Calculated properties

Q: What does hybrid DFT (HSE06) give for a neutral antimony interstitial in monoclinic Y6Bi2Sb3Te [C2/m] (36 atoms per supercell, pure elements as reference) (remark: doubtful: it includes the strain energy of another functional's geometry)?
A: The E_form is 3.38 eV.

Q: What does hybrid DFT (HSE06) give for a neutral hydrogen interstitial in tetragonal Y2Pt2Pd4B [I4/mmm] (36 atoms per supercell, pure elements as reference) (remark: doubtful: it includes the strain energy of another functional's geometry)?
A: The E_form is 0.79 eV.

Q: What does PET-OMAD-S (machine-learned potential) give for a neutral carbon monovacancy (next to 2 Si) in monoclinic SnSi7C2 [Cm] (30 atoms per supercell, pure elements as reference)?
A: The E_form is 0.89 eV.

Q: What does SevenNet-0+D3(BJ) (machine-learned potential) give for a neutral niobium-on-lithium antisite defect in tetragonal Li2BaNb2O7 [I4/mmm] (24 atoms per supercell, pure elements as reference)?
A: The E_form is 1.35 eV.

Task: estimate the DFT (r2SCAN) result for a neutral Mg vacancy (6-fold site) in Mg2Pd [I41/amd] (48-atom cell, Mg-rich).
Answer: E_form 1.69 eV

Task: estimate the PET-OMat-S (machine-learned potential) result for a neutral silver monovacancy in orthorhombic Au3Ag2In [Pmmn] (24 atoms per supercell, pure elements as reference).
Answer: E_form 0.44 eV

Task: estimate the hybrid DFT (HSE06) result for a neutral tin-on-platinum antisite defect in monoclinic Sn2Pt2S7Te [Cm] (24 atoms per supercell, pure elements as reference).
Answer: E_form 0.31 eV

Task: estimate the SOGGA result for a neutral calcium monovacancy in tetragonal CaAu2Si2 [I4/mmm] (25 atoms per supercell, pure elements as reference).
Answer: E_form 3.74 eV

Q: What does DFT (r2SCAN) give for a neutral iron-on-cobalt antisite defect (site 1 of 2) in hexagonal FeCo6Ge [P-6m2] (24 atoms per supercell, pure elements as reference) (remark: doubtful: the cells may differ in a second way, such as a distortion that only some of them made, so their differences needn't come from the stated change)?
A: The E_form is -0.17 eV.

Q: What does DFT (PBEsol) give for a neutral palladium monovacancy (site 3 of 3) in monoclinic Mg6Pd5Sn [C2/m] (24 atoms per supercell, pure elements as reference)?
A: The E_form is 1.42 eV.

Q: What does DFT (r2SCAN) give for a neutral zinc monovacancy (site 2 of 2) in monoclinic Rb2Zn3O4 [C2/c] (36 atoms per supercell, pure elements as reference)?
A: The E_form is 5.28 eV.

Task: estimate the SOGGA result for a neutral scandium-on-tin antisite defect (7-fold site) in rhombohedral Sc2Ir3Sn2 [R3m] (28 atoms per supercell, pure elements as reference) (remark: doubtful: it includes the strain energy of another functional's geometry).
Answer: E_form -0.31 eV

Q: What does vdW-DF3-opt2 give for a neutral sulfur monovacancy (site 1 of 3) in monoclinic MgHf4S8 [C2/m] (26 atoms per supercell, pure elements as reference) (remark: doubtful: it includes the strain energy of another functional's geometry)?
A: The E_form is 4.46 eV.

Q: What does DFT (r2SCAN) give for a neutral Si vacancy (site 5 of 5) in Sn2Si5CGe6 [P1] (28-atom cell, from the pure elements) (remark: doubtful: it includes the strain energy of another functional's geometry)?
A: The E_form is 1.07 eV.

Task: estimate the optPBE-vdW result for a neutral tellurium monovacancy (site 1 of 2) in orthorhombic Ag2SnGeTe4 [Fmm2] (32 atoms per supercell, pure elements as reference) (remark: doubtful: it includes the strain energy of another functional's geometry).
Answer: E_form 0.14 eV

Task: estimate the hybrid DFT (HSE06) result for a neutral S interstitial in MgHgS2 [R-3m] (28-atom cell, from the pure elements) (remark: doubtful: it includes the strain energy of another functional's geometry).
Answer: E_form 1.40 eV